Calculated properties

- IrKF₆, (112̄0)-cut slab, about 8 Å thick (on the ordered crystal's own axes): optPBE-vdW workfunction 7.34 eV
- Al₃Fe₈Nb [P3m1, no. 156]: DFT-r2SCAN lattice parameter a 4.803 Å, c-axis lattice parameter 7.769 Å
- Mo₂NbVO₁₀ [P4mm, no. 99], neutral O monovacancy (next to 1 Mo and 1 V), 28-atom cell, from the pure elements: DFT-PBEsol (remark: doubtful) E_form 3.07 eV
- CuAuPdY₃Mg₃ [P3, no. 143]: DFT-r2SCAN lattice parameter a 7.603 Å, c-axis lattice parameter 3.932 Å
- CuMnO₂ [I4₁22, no. 98]: DFT-HSE06 (remark: doubtful: the cell and its end members may not have kept one structure) ΔH_mix relative to CuO (P42/mmc) and MnO (P42/mmc) -167.4 meV/atom
- Ni₃Cu₂Ge₂ [R3̄m, no. 166]: DFT-r2SCAN D(E) averaged from about 0.4 eV below to about 0.4 eV above E_F 0.437 states/eV per atom
- W₃Ti₂C₂N₃ [P3m1, no. 156], neutral W monovacancy (site 2 of 3), 40-atom cell: BLYP D(E) averaged from about 0.4 eV below to about 0.4 eV above E_F 0.409 states/eV per atom, largest on-site spin moment 0.003 μ_B
- ordered Cd₀.₇₅Hg₀.₂₅S₀.₅Se₀.₅(112̄0) [R3m, no. 160], 4.2 Å film: DFT-HSE06 γ_surf 0.23 J/m²